First-principles data

Task: estimate the r2SCAN meta-GGA result for tetragonal Cu₅Pd₂Pt (I4/mmm).
Answer: interband part of Im ε(ω) at a photon energy of 0.5 eV 103, interband part of Im ε(ω) at a photon energy of 0.75 eV 56, interband part of Im ε(ω) at a photon energy of 1 eV 40, interband part of Im ε(ω) at a photon energy of 1.25 eV 29, interband part of Im ε(ω) at a photon energy of 1.5 eV 24 and interband part of Im ε(ω) at a photon energy of 2 eV 17

Q: What does r2SCAN meta-GGA give for monoclinic ordered NiGe₀.₂₅Si₀.₇₅ (Pm)?
A: The interband part of Im ε(ω) at a photon energy of 3 eV is 13 and the interband part of Im ε(ω) at a photon energy of 5 eV is 15.

Q: What does r2SCAN meta-GGA give for rhombohedral Cr₃MnNb₂ (R3̄m)?
A: The interband part of Im ε(ω) at a photon energy of 3 eV is 23 and the interband part of Im ε(ω) at a photon energy of 5 eV is 12.

Q: What does r2SCAN meta-GGA give for LaCuPb (P63/mmc)?
A: The interband part of Im ε(ω) at a photon energy of 3 eV is 11 and the interband part of Im ε(ω) at a photon energy of 5 eV is 9.2.